Simulation summary

1. ordered PdAs1.5P0.5 in P1: DFT-LDA Hill-averaged shear modulus GH 50.21 GPa, VRH Young's modulus 129.7 GPa, max. Γ phonon freq. (computed cell) 384.2 1/cm, excess enthalpy over a mechanical mixture of C2/c PdAs2 and C2/c PdP2 15.25 meV per atom, polycrystalline Poisson's ratio ν (Hill average) 0.292, longitudinal sound speed in the polycrystalline material 4.885 km s⁻¹
2. MgCdGe2P4 in I-4: PET-MAD-S 1.6 (machine-learned potential) Hill-averaged shear modulus GH 33.34 GPa, VRH Young's modulus 86.04 GPa, max. Γ phonon freq. (computed cell) 374.9 1/cm, excess enthalpy over a mechanical mixture of I-42d CdGeP2 and I-42d MgGeP2 -0.466 meV per atom, polycrystalline Poisson's ratio ν (Hill average) 0.290, longitudinal sound speed in the polycrystalline material 5.470 km s⁻¹